Task: estimate the DD-r2SCAN result for Hf-site Ba paired with Cu in an interstitial position (Ba_Hf–Cuᵢ) in monoclinic hafnium oxide (in its lowest form at each charge) (remark: the supercell may bias an open shell's anisotropy; not checked against measurements).
Answer: lowest principal elastic dipole moment at charge 0 (positive sign: defect expands the lattice) 26.6 eV, P2 (q = 0), elastic dipole tensor eigenvalue with P1 ≤ P2 ≤ P3 (positive for expansion) 30.1 eV and highest principal component of the elastic dipole tensor, P_max (charge state 0, positive for expansion of the host) 46.6 eV

Task: estimate the harmonic transition-state theory on rev-vdW-DF2 result for the reaction Rh(cod)(Cp)* + O* → Rh(cod)* + cyclo[CH(O)CHCHCHCH]* on Rh(100) (cod: 1,5-cyclooctadiene) (remark: this method missed its lab check on barriers; the path may rise further; the barrier may be too low, as DFT didn't follow the whole path; only an estimate, as no saddle converged).
Answer: base-10 logarithm of the per-site forward rate constant in s⁻¹ at 200 °C and unit coverages 6.1, base-10 logarithm of the per-site forward rate constant in s⁻¹ at 300 °C and unit coverages 7.2, base-10 logarithm of the per-site forward rate constant in s⁻¹ at 400 °C and unit coverages 8.0 and log10 of the reverse rate coefficient in s⁻¹ per surface site at 300 °C, for unit coverages of the reacting species -6.2

Q: What does ωB97M-V/SMD//B3LYP-D4 give for HF₂⁻-mediated Si–N bond breaking in the Si(NH₂)₂(OH)-NHSiH₃ cluster model of silicon nitride in water (6 further explicit waters, etchant at 1 mol/L, associative path) (remark: this method missed its lab check; the change with temperature is unreliable; probably overstates the barrier, as another protonated group would leave first; a lower path may exist; ωB97M-V's Si-N barriers are far below those from measured etch rates)?
A: The Gibbs free energy barrier at 80 °C (largest rise from the reactants or any preceding minimum) is 72.4 kJ/mol and the log10 of the reaction rate per bond in 1/s from the Eyring equation at 80 °C with 1 M etchant is 2.2.

Q: What does rev-vdW-DF2 give for the band of the rock of CH3 bonded to Si (the higher in wavenumber of 2 such; 4 modes per cell) at the reacting site after the step O-H* + SiMe3(NC4H8) → O-SiMe2(NC4H8)* + CH4 on α-cristobalite SiO₂(101) slab bearing 4.9 single silanols (≡Si-OH) per square nanometer of surface (1.6 nm² cell) (remark: such values missed their lab check in r2SCAN+rVV10; the product may have lower forms)?
A: The harmonic freq. (intensity-weighted avg.) is 828 1/cm.

Q: What does r2SCAN on HSE06 geometries give for Ti-site Al paired with Ti-site Ga (AlTi–GaTi) in rutile titanium dioxide in #136 (charge -1, spin 1/2, about C1 symmetry, nucleus: O with 2 Ti at 1.89 to 1.99 Å and 1 Al at 1.94 Å, 2.69 Å from the atom with the most spin, mean of 2 alike) (remark: this charge is never the stable one; the sign means little, as η is near 1)?
A: The ¹⁷O CQ is -1.64 MHz.

Task: estimate the r2SCAN with a full core hole result for an O atom (neighbours Zn at 1.90 Å (which has 4 O), Zn at 2.04 Å (4 O), In at 2.14 Å (5 O), In at 2.39 Å (6 O)) in amorphous mixed oxide of indium, gallium and zinc in the atomic proportions 1:1:2 (defect-free, quenched sample 8, 1 eV broadening, energy scale calibrated to ZnO's measured peak) (remark: not checked against measurements; a learned potential made the glass).
Answer: absolute height of the 1st of 4 peaks in the oxygen K-edge absorption spectrum 1.00 Mb, maximum cross-section σ_max of O K-edge absorption peak 2 of 4 0.67 Mb, σ_abs at the 3rd of 4 O K-edge peaks 0.64 Mb and σ_peak (O K-edge, peak 4 of 4) 0.47 Mb

Q: What does ωB97M-V/SMD//B3LYP-D4 give for the wet-etch scission of the Si-O linkage of the low-k or silane-monolayer model cluster Si(C(CH₃)₃)(OH)₂-OSiH₃ by HF₂⁻ (3 further explicit waters, etchant at 1 mol/L, associative path) (remark: this method missed its lab check)?
A: The ΔEel(separated reactants → reactant complex) is -47.8 kJ/mol, the relative electronic energy of TS1 (Si–F bond forming, separated reactants = 0) is -4.2 kJ/mol, the ΔE_elec of the intermediate (adduct) vs. separated reactants is -18.2 kJ/mol, the relative electronic energy of transition state 2 (Si-O scission and H transfer, separated reactants as zero) is -7.7 kJ/mol and the relative electronic energy of the product complex (separated reactants set to zero) is -57.4 kJ/mol.

Q: What does r2SCAN on r2SCAN+rVV10 geometries give for an O atom (in C12H9Co2O6; bonded to C, and to Ru of the surface; O-C 1.28 Å, O-surface Ru 2.11 Å) of reacted dicobalt hexacarbonyl tert-butylacetylene (split into C12H9Co2O6 (on O and Ru) and H (on Ru)) on Ru(0001)-p(2×2)-O (θ = 1/4, hcp sites) (coverage 0.57 per nm²) (remark: other products may be lower)?
A: The Bader atomic charge q(O) in the electronic ground state is -1.13 e, the Bader atomic charge q(O) in the core-hole final state, hole charge counted is -0.73 e and the ΔN_Bader of the adsorbate (core-hole state minus ground state, overestimates charge transfer) is 0.74.

Task: estimate the PBEsol on r2SCAN geometries result for substitutional Ge on the Ni site in amorphous Ni₅₀Ta₅₀ (mean over sites) (remark: not checked against measurements; a learned potential made the glass; only 2 sites gave a value).
Answer: substitution energy relative to bulk Ge and bulk Ni -0.17 eV

Task: estimate the CCSD(T)//ωB97X-D3(BJ) result for the C3H5⁺ channel of electron-impact ionization of gaseous Zr(allyl)Cl₃, e⁻ + Zr(allyl)Cl₃ → ZrCl₃ + C3H5⁺ + 2 e⁻ (remark: not checked against measurements).
Answer: reaction threshold energy from thermochemistry at 0 K 10.87 eV

Q: What does HSE06 on r2SCAN geometries give for an O atom (bonded to 4 In; 3.43 Å from the defect) at interstitial H (charge -1; as a hydroxyl; nearest metals In at 2.7 Å, Zn at 2.7 Å, Ga at 2.8 Å, Zn at 2.8 Å and Zn at 3.3 Å) in amorphous In-Ga-Zn oxide (In:Ga:Zn = 5:1:6) (remark: such values missed their lab check; a learned potential made the glass; it may ionize in a larger cell; metals trap two of the electrons, and in HSE06 such forms are almost never as stable as charge +1; the sign means little, as η is near 1)?
A: The C_Q (e²qQ/h) of ¹⁷O is 2.37 MHz.

Q: What does HSE06 on r2SCAN geometries give for an O atom (bonded to 2 In and 2 Zn; 3.91 Å from the defect) at an O vacancy with one H 2.2 Å away (charge -1; as H on metal; the missing O was bonded to 2 In and 2 Ga; the metals nearest to the vacant site are In at 1.5 Å, Zn at 1.7 Å, In at 2.3 Å, Ga at 2.8 Å and Ga at 3.7 Å) in amorphous mixed oxide of indium, gallium and zinc in the atomic proportions 4:2:3 (remark: such values missed their lab check; a learned potential made the glass; metals trap two of the electrons, and in HSE06 such forms are almost never as stable as charge +1)?
A: The C_Q (e²qQ/h) of ¹⁷O is 2.74 MHz.